Computed values

Calculations on a substitutional Rb impurity at the Cs site (next to 2 Cs and 8 I) in Cs3LaI6 [P42/m, tetragonal] (1-in-12 replacement) with PET-OMAD-S (machine-learned potential) yield an energy of substitution of 0.2 eV.

Calculations on a substitutional S impurity at the O site (site 7 of 9) in YLuO3 [Cm, monoclinic] (1-in-18 replacement) with r2SCAN yield an energy of substitution of 4.6 eV.

Calculations on a substitutional Sn impurity at the Ga site in In2GaAlN4 [P-42m, tetragonal] (1-in-4 replacement) with HSE06 (remark: doubtful: it includes the strain energy of another functional's geometry) yield an energy of substitution of 2.3 eV.

Calculations on a substitutional S impurity at the C site (site 2 of 5) in 15R-SiC (1-in-35 replacement) with LDA (remark: doubtful: it includes the strain energy of another functional's geometry) yield an energy of substitution of 3.1 eV.

With PET-OMat-S (machine-learned potential), we obtain for a substitutional Bi impurity at the Se site (next to 3 Pd) in a sheet of PdSnSe3 (1-in-12 replacement) an energy of substitution of 0.3 eV.

Calculations on a substitutional I impurity at the Te site (site 2 of 4) in InGa7Te4S4 [P3m1, trigonal] (1-in-12 replacement) with r2SCAN+D3(BJ)-ATM yield an energy of substitution of 0.8 eV.

Calculations on a substitutional Pt impurity at the Nb site in CrB-type NbB [Cmcm, orthorhombic] (1-in-14 replacement) with r2SCAN yield an energy of substitution of 2.4 eV.

Calculations on a substitutional Mo impurity at the Ge site (6-fold site) in Ge3N4 [I41/amd, tetragonal] (1-in-12 replacement) with PBEsol yield an energy of substitution of 1.1 eV.

Calculations on In substituting for Ti (site 2 of 2) in Bi2Ti4O11 [C2/m] (1 in 8) with r2SCAN (remark: doubtful: it includes the strain energy of another functional's geometry) yield an energy of substitution of 7.1 eV.

Calculations on Sn substituting for Al (site 3 of 3) in Al6As5Sb [P-4m2] (1 in 12) with r2SCAN+D3(BJ)-ATM+SOC (remark: doubtful: it includes the strain energy of another functional's geometry) yield an energy of substitution of 1.7 eV.

With r2SCAN+SOC, we obtain for a substitutional Sn impurity at the Al site (5-fold site) in Ba2In5Al3 [C222, orthorhombic] (1-in-9 replacement) (remark: doubtful: it includes the strain energy of another functional's geometry) an energy of substitution of -0.1 eV.

Calculations on a substitutional Br impurity at the S site (site 1 of 6) in Zn4S3Se [Cm, monoclinic] (1-in-12 replacement) with PBEsol yield an energy of substitution of 1.9 eV.

With vdW-DF2, we obtain for a substitutional Al impurity at the Sn site (site 3 of 3) in TiSn3S4Se4 [Pm, monoclinic] (1-in-6 replacement) (remark: doubtful: it includes the strain energy of another functional's geometry) an energy of substitution of -1.2 eV.

With PET-OMat-S+D3(BJ) (machine-learned potential), we obtain for Pb substituting for Zn (site 1 of 2) in 4H-ZnS [P63mc] (1 in 16) an energy of substitution of 2.1 eV.

Calculations on a substitutional Pt impurity at the Pd site in La2PdGe2 [C2/m, monoclinic] (1-in-6 replacement) with HSE06 yield an energy of substitution of -0.4 eV.

With MS-PBEl, we obtain for a substitutional Pb impurity at the In site (site 5 of 6) in In8P5As3 [Cm, monoclinic] (1-in-16 replacement) (remark: doubtful: it includes the strain energy of another functional's geometry) an energy of substitution of 1.3 eV.

With PBEsol, we obtain for a substitutional Sc impurity at the Y site in La2Y2Lu2O9 [P-3m1, trigonal] (1-in-6 replacement) an energy of substitution of 0.5 eV.

With PBEsol, we obtain for a substitutional Zn impurity at the Cd site in stannite-type Cu2CdSnTe4 (1-in-4 replacement) an energy of substitution of 0.0 eV.

With r2SCAN+SOC, we obtain for a substitutional Zr impurity at the Ta site in TiSi3TaC5 [P3m1, trigonal] (1-in-4 replacement) (remark: doubtful: it includes the strain energy of another functional's geometry) an energy of substitution of 0.0 eV.

With HSE06, we obtain for a substitutional Mn impurity at the Zr site in rock salt ZrC [Fm-3m, cubic] (1-in-16 replacement) (remark: doubtful: it includes the strain energy of another functional's geometry) an energy of substitution of 4.3 eV.

With MS1, we obtain for a substitutional Tl impurity at the Al site (next to 2 Al and 10 Pt) in Pt5Al3 [Pbam, orthorhombic] (1-in-12 replacement) (remark: doubtful: it includes the strain energy of another functional's geometry) an energy of substitution of 3.3 eV.

With r2SCAN, we obtain for a substitutional Zn impurity at the Ag site in a sheet of Ag2TcBr6 (1-in-8 replacement) an energy of substitution of -1.5 eV.

With HSE06, we obtain for a substitutional La impurity at the Ca site (site 2 of 2) in Ca3As2P [P-62m, hexagonal] (1-in-18 replacement) an energy of substitution of -0.4 eV.

Calculations on a substitutional Si impurity at the Sb site in NaBeSb [P63/mmc, hexagonal] (1-in-8 replacement) with LAK (remark: doubtful: it includes the strain energy of another functional's geometry) yield an energy of substitution of 1.6 eV.

With r2SCAN+SOC, we obtain for a substitutional Hg impurity at the Ga site (site 1 of 2) in In2GaSb3 [P3m1, trigonal] (1-in-8 replacement) an energy of substitution of 0.6 eV.

With PBEsol, we obtain for a substitutional Br impurity at the B site in AlB2-type ZrB2 (1-in-16 replacement) an energy of substitution of 8.5 eV.

Calculations on a substitutional Fe impurity at the W site in ZnWF6 [R-3, rhombohedral] (1-in-4 replacement) with PBEsol yield an energy of substitution of -2.9 eV.

Calculations on Pd substituting for Ca (site 1 of 2) in Ca3V2O8 [C2/m] (1 in 12) with PBEsol (remark: doubtful: the cell's symmetry or starting geometry may have kept it from a lower structure) yield an energy of substitution of 7.7 eV.

With PET-OMat-S (machine-learned potential), we obtain for a substitutional Sb impurity at the Nb site (site 2 of 2) in TaNb2MoS8 [P1, triclinic] (1-in-4 replacement) (remark: doubtful: it includes the strain energy of another functional's geometry) an energy of substitution of 5.0 eV.

With MACE-MPA-0 (machine-learned potential), we obtain for a substitutional Sb impurity at the Sn site in HgSnAs2 [I-42d, tetragonal] (1-in-8 replacement) an energy of substitution of 0.5 eV.

With r2SCAN+SOC, we obtain for a substitutional Al impurity at the Sn site in YRh2Sn [I4/mmm, tetragonal] (1-in-8 replacement) an energy of substitution of -0.3 eV.

Calculations on a substitutional P impurity at the Te site (site 2 of 3) in Sb4Se3Te3 [Cm, monoclinic] (1-in-9 replacement) with PET-OMAD-S (machine-learned potential) (remark: doubtful: it includes the strain energy of another functional's geometry) yield an energy of substitution of 0.7 eV.